First-principles data

RhBiSe in P213, +1% biaxial strain in the (111) plane / DFT (r2SCAN) / volume per atom 21.5 A^3/atom